At the rev-vdW-DF2 level, NH2NH adsorbed on Rh(211) precovered with 1.7 (MeCp) per nm² (1.78 nm² cell) (remark: this method missed its lab check on clean surfaces; the layer has a lower arrangement that the search missed) shows an E_f (vs. NH₃(g), H₂(g)) of 0.55 eV.

At the LAK on r²SCAN geometries level, a Zn atom (bonded to 3 O; 1.44 Å from the defect) at an O vacancy with one H 4.2 Å away (charge -1; as H on metal; the missing O was bonded to 1 Ga and 3 Zn; the metals nearest to the vacant site are Zn at 1.4 Å, Zn at 1.4 Å, Zn at 1.6 Å, Zn at 3.4 Å and Zn at 3.4 Å) in amorphous In-Ga-Zn oxide (In:Ga:Zn = 1:3:6) (remark: such values missed their lab check; a learned potential made the glass; metals trap two of the electrons, and in HSE06 such forms are almost never as stable as charge +1) shows an electric quadrupole interaction constant C_Q(⁶⁷Zn) of 21.8 MHz.